Relaxed structures from a DFT study of AlP (F-43m); in shear on (111) along [11-2]

They can include metastable forms, forms that only their symmetry keeps from distorting, and reference structures, such as a clean host or a free molecule. Many lattices were held, and may come from another functional.

The crystal (AlP), relaxed in r2SCAN with its shear strain held at 1.4% and its other strains free:
{"group": "Cm", "cell": {"a": 6.674, "b": 3.878, "c": 3.894, "beta": 125.54}, "sites": [["Al", "2a", 0.4997, 0.5, 0.9994], ["P", "2a", 0.2503, 0.5, 0.2506]]}

The crystal (AlP), relaxed in r2SCAN with its shear strain held at 3.5% and its other strains free:
{"group": "Cm", "cell": {"a": 6.631, "b": 3.89, "c": 3.929, "beta": 125.99}, "sites": [["Al", "2a", 0.4992, 0.5, 0.9987], ["P", "2a", 0.2508, 0.5, 0.2513]]}

The crystal (AlP), relaxed in r2SCAN with its shear strain held at 7% and its other strains free:
{"group": "Cm", "cell": {"a": 6.564, "b": 3.909, "c": 3.987, "beta": 126.84}, "sites": [["Al", "2a", 0.4984, 0.5, 0.9975], ["P", "2a", 0.2516, 0.5, 0.2525]]}

The crystal (AlP), relaxed in r2SCAN with its shear strain held at 10.5% and its other strains free:
{"group": "Cm", "cell": {"a": 6.503, "b": 3.931, "c": 4.045, "beta": 127.79}, "sites": [["Al", "2a", 0.4977, 0.5, 0.9967], ["P", "2a", 0.2523, 0.5, 0.2533]]}

The crystal (AlP), relaxed in r2SCAN with its shear strain held at 14% and its other strains free:
{"group": "Cm", "cell": {"a": 6.447, "b": 3.952, "c": 4.102, "beta": 128.8}, "sites": [["Al", "2a", 0.4968, 0.5, 0.9957], ["P", "2a", 0.2532, 0.5, 0.2543]]}

The crystal (AlP), relaxed in r2SCAN with its shear strain held at 17.5% and its other strains free:
{"group": "Cm", "cell": {"a": 6.397, "b": 3.974, "c": 4.159, "beta": 129.9}, "sites": [["Al", "2a", 0.4958, 0.5, 0.995], ["P", "2a", 0.2542, 0.5, 0.255]]}

The crystal (AlP), relaxed in r2SCAN with its shear strain held at 21% and its other strains free:
{"group": "Cm", "cell": {"a": 6.35, "b": 3.995, "c": 4.215, "beta": 131.02}, "sites": [["Al", "2a", 0.4948, 0.5, 0.994], ["P", "2a", 0.2552, 0.5, 0.256]]}

The crystal (AlP), relaxed in r2SCAN with its shear strain held at 24.5% and its other strains free:
{"group": "Cm", "cell": {"a": 6.308, "b": 4.015, "c": 4.27, "beta": 132.17}, "sites": [["Al", "2a", 0.4936, 0.5, 0.9931], ["P", "2a", 0.2564, 0.5, 0.2569]]}

The crystal (AlP), relaxed in r2SCAN with its shear strain held at 28% and its other strains free:
{"group": "Cm", "cell": {"a": 6.271, "b": 4.032, "c": 4.326, "beta": 133.34}, "sites": [["Al", "2a", 0.4922, 0.5, 0.9918], ["P", "2a", 0.2578, 0.5, 0.2582]]}

The crystal (AlP), relaxed in r2SCAN with its shear strain held at 31.5% and its other strains free:
{"group": "Cm", "cell": {"a": 6.241, "b": 4.046, "c": 4.383, "beta": 134.54}, "sites": [["Al", "2a", 0.4904, 0.5, 0.9904], ["P", "2a", 0.2596, 0.5, 0.2596]]}

The crystal (AlP), relaxed in r2SCAN with its shear strain held at 35% and its other strains free:
{"group": "Cm", "cell": {"a": 6.202, "b": 4.054, "c": 4.339, "beta": 134.26}, "sites": [["Al", "2a", 0.0001, 0, 0.0119], ["P", "2a", 0.4999, 0, 0.7381]]}

The crystal (AlP), relaxed in r2SCAN with its shear strain held at 38.5% and its other strains free:
{"group": "Cm", "cell": {"a": 6.156, "b": 4.057, "c": 4.232, "beta": 133.02}, "sites": [["Al", "2a", 0.0004, 0, 0.0153], ["P", "2a", 0.4996, 0, 0.7347]]}

The crystal (AlP), relaxed in r2SCAN with its shear strain held at 45.5% and its other strains free:
{"group": "Cm", "cell": {"a": 6.084, "b": 4.035, "c": 4.029, "beta": 130.53}, "sites": [["Al", "2a", 0.0009, 0, 0.0256], ["P", "2a", 0.4991, 0, 0.7244]]}

The crystal (AlP), relaxed in r2SCAN with its shear strain held at 49% and its other strains free:
{"group": "Cm", "cell": {"a": 6.061, "b": 4.005, "c": 3.932, "beta": 129.33}, "sites": [["Al", "2a", 0.0011, 0, 0.0333], ["P", "2a", 0.4989, 0, 0.7167]]}

The crystal (AlP), relaxed in r2SCAN with its shear strain held at 42% and its other strains free:
{"group": "Cm", "cell": {"a": 6.118, "b": 4.049, "c": 4.128, "beta": 131.79}, "sites": [["Al", "2a", 0.0006, 0, 0.02], ["P", "2a", 0.4994, 0, 0.73]]}

The crystal (AlP), relaxed in PBEsol with its shear strain held at 1.4% and its other strains free:
{"group": "Cm", "cell": {"a": 6.672, "b": 3.877, "c": 3.893, "beta": 125.54}, "sites": [["Al", "2a", 0.4997, 0.5, 0.9994], ["P", "2a", 0.2503, 0.5, 0.2506]]}

The crystal (AlP), relaxed in PBEsol with its shear strain held at 3.5% and its other strains free:
{"group": "Cm", "cell": {"a": 6.628, "b": 3.889, "c": 3.927, "beta": 125.99}, "sites": [["Al", "2a", 0.4992, 0.5, 0.9986], ["P", "2a", 0.2508, 0.5, 0.2514]]}

The crystal (AlP), relaxed in PBEsol with its shear strain held at 7% and its other strains free:
{"group": "Cm", "cell": {"a": 6.562, "b": 3.909, "c": 3.985, "beta": 126.85}, "sites": [["Al", "2a", 0.4984, 0.5, 0.9974], ["P", "2a", 0.2516, 0.5, 0.2526]]}

The crystal (AlP), relaxed in PBEsol with its shear strain held at 10.5% and its other strains free:
{"group": "Cm", "cell": {"a": 6.501, "b": 3.931, "c": 4.043, "beta": 127.82}, "sites": [["Al", "2a", 0.4975, 0.5, 0.9965], ["P", "2a", 0.2525, 0.5, 0.2535]]}

The crystal (AlP), relaxed in PBEsol with its shear strain held at 14% and its other strains free:
{"group": "Cm", "cell": {"a": 6.444, "b": 3.952, "c": 4.099, "beta": 128.83}, "sites": [["Al", "2a", 0.4966, 0.5, 0.9955], ["P", "2a", 0.2534, 0.5, 0.2545]]}

The crystal (AlP), relaxed in PBEsol with its shear strain held at 17.5% and its other strains free:
{"group": "Cm", "cell": {"a": 6.392, "b": 3.975, "c": 4.155, "beta": 129.93}, "sites": [["Al", "2a", 0.4955, 0.5, 0.9947], ["P", "2a", 0.2545, 0.5, 0.2553]]}

The crystal (AlP), relaxed in PBEsol with its shear strain held at 21% and its other strains free:
{"group": "Cm", "cell": {"a": 6.344, "b": 3.996, "c": 4.21, "beta": 131.05}, "sites": [["Al", "2a", 0.4944, 0.5, 0.9936], ["P", "2a", 0.2556, 0.5, 0.2564]]}

The crystal (AlP), relaxed in PBEsol with its shear strain held at 24.5% and its other strains free:
{"group": "Cm", "cell": {"a": 6.299, "b": 4.015, "c": 4.264, "beta": 132.19}, "sites": [["Al", "2a", 0.007, 0, 0.0076], ["P", "2a", 0.243, 0, 0.7424]]}

The crystal (AlP), relaxed in PBEsol with its shear strain held at 28% and its other strains free:
{"group": "Cm", "cell": {"a": 6.26, "b": 4.032, "c": 4.319, "beta": 133.37}, "sites": [["Al", "2a", 0.4914, 0.5, 0.991], ["P", "2a", 0.2586, 0.5, 0.259]]}

The crystal (AlP), relaxed in PBEsol with its shear strain held at 35% and its other strains free:
{"group": "Cm", "cell": {"a": 6.185, "b": 4.043, "c": 4.325, "beta": 134.24}, "sites": [["Al", "2a", 0.0002, 0, 0.0146], ["P", "2a", 0.4998, 0, 0.7354]]}

The crystal (AlP), relaxed in PBEsol with its shear strain held at 38.5% and its other strains free:
{"group": "Cm", "cell": {"a": 6.139, "b": 4.043, "c": 4.215, "beta": 133.02}, "sites": [["Al", "2a", 0.0004, 0, 0.0187], ["P", "2a", 0.4996, 0, 0.7313]]}

The crystal (AlP), relaxed in PBEsol with its shear strain held at 31.5% and its other strains free:
{"group": "Cm", "cell": {"a": 6.227, "b": 4.04, "c": 4.375, "beta": 134.56}, "sites": [["Al", "2a", 0.4887, 0.5, 0.9886], ["P", "2a", 0.2613, 0.5, 0.2614]]}

The crystal (AlP), relaxed in RPBE with the lattice free:
{"group": "F-43m", "cell": {"a": 5.54}, "sites": [["Al", "4a", 0, 0, 0], ["P", "4c", 0.25, 0.25, 0.25]]}

The crystal (AlP), relaxed in RPBE with its shear strain held at 1.4% and its other strains free:
{"group": "Cm", "cell": {"a": 6.755, "b": 3.925, "c": 3.941, "beta": 125.54}, "sites": [["Al", "2a", 0.0003, 0, 0.0006], ["P", "2a", 0.2497, 0, 0.7494]]}

The crystal (AlP), relaxed in RPBE with its shear strain held at 3.5% and its other strains free:
{"group": "Cm", "cell": {"a": 6.711, "b": 3.936, "c": 3.977, "beta": 125.98}, "sites": [["Al", "2a", 0.4993, 0.5, 0.9987], ["P", "2a", 0.2507, 0.5, 0.2513]]}

The crystal (AlP), relaxed in RPBE with its shear strain held at 7% and its other strains free:
{"group": "Cm", "cell": {"a": 6.644, "b": 3.955, "c": 4.036, "beta": 126.82}, "sites": [["Al", "2a", 0.4985, 0.5, 0.9976], ["P", "2a", 0.2515, 0.5, 0.2524]]}

The crystal (AlP), relaxed in RPBE with its shear strain held at 10.5% and its other strains free:
{"group": "Cm", "cell": {"a": 6.583, "b": 3.976, "c": 4.095, "beta": 127.77}, "sites": [["Al", "2a", 0.4977, 0.5, 0.9967], ["P", "2a", 0.2523, 0.5, 0.2533]]}

The crystal (AlP), relaxed in RPBE with its shear strain held at 14% and its other strains free:
{"group": "Cm", "cell": {"a": 6.526, "b": 3.996, "c": 4.153, "beta": 128.78}, "sites": [["Al", "2a", 0.4968, 0.5, 0.9958], ["P", "2a", 0.2532, 0.5, 0.2542]]}

The crystal (AlP), relaxed in RPBE with its shear strain held at 17.5% and its other strains free:
{"group": "Cm", "cell": {"a": 6.476, "b": 4.018, "c": 4.21, "beta": 129.88}, "sites": [["Al", "2a", 0.4959, 0.5, 0.995], ["P", "2a", 0.2541, 0.5, 0.255]]}

The crystal (AlP), relaxed in RPBE with its shear strain held at 21% and its other strains free:
{"group": "Cm", "cell": {"a": 6.429, "b": 4.038, "c": 4.267, "beta": 131.0}, "sites": [["Al", "2a", 0.4948, 0.5, 0.9941], ["P", "2a", 0.2552, 0.5, 0.2559]]}

The crystal (AlP), relaxed in RPBE with its shear strain held at 24.5% and its other strains free:
{"group": "Cm", "cell": {"a": 6.386, "b": 4.057, "c": 4.323, "beta": 132.16}, "sites": [["Al", "2a", 0.4936, 0.5, 0.9931], ["P", "2a", 0.2564, 0.5, 0.2569]]}

The crystal (AlP), relaxed in RPBE with its shear strain held at 28% and its other strains free:
{"group": "Cm", "cell": {"a": 6.348, "b": 4.074, "c": 4.38, "beta": 133.34}, "sites": [["Al", "2a", 0.4922, 0.5, 0.9918], ["P", "2a", 0.2578, 0.5, 0.2582]]}

The crystal (AlP), relaxed in RPBE with its shear strain held at 31.5% and its other strains free:
{"group": "Cm", "cell": {"a": 6.317, "b": 4.087, "c": 4.437, "beta": 134.53}, "sites": [["Al", "2a", 0.4903, 0.5, 0.9902], ["P", "2a", 0.2597, 0.5, 0.2598]]}

The crystal (AlP), relaxed in RPBE with its shear strain held at 38.5% and its other strains free:
{"group": "Cm", "cell": {"a": 6.227, "b": 4.091, "c": 4.28, "beta": 133.02}, "sites": [["Al", "2a", 0.0004, 0, 0.0167], ["P", "2a", 0.4996, 0, 0.7333]]}

The crystal (AlP), relaxed in RPBE with its shear strain held at 42% and its other strains free:
{"group": "Cm", "cell": {"a": 6.183, "b": 4.086, "c": 4.171, "beta": 131.76}, "sites": [["Al", "2a", 0.0007, 0, 0.0211], ["P", "2a", 0.4993, 0, 0.7289]]}

The crystal (AlP), relaxed in RPBE with its shear strain held at 45.5% and its other strains free:
{"group": "Cm", "cell": {"a": 6.145, "b": 4.073, "c": 4.065, "beta": 130.52}, "sites": [["Al", "2a", 0.001, 0, 0.027], ["P", "2a", 0.499, 0, 0.723]]}

The crystal (AlP), relaxed in RPBE with its shear strain held at 35% and its other strains free:
{"group": "Cm", "cell": {"a": 6.275, "b": 4.091, "c": 4.391, "beta": 134.26}, "sites": [["Al", "2a", 0.0002, 0, 0.0127], ["P", "2a", 0.4998, 0, 0.7373]]}
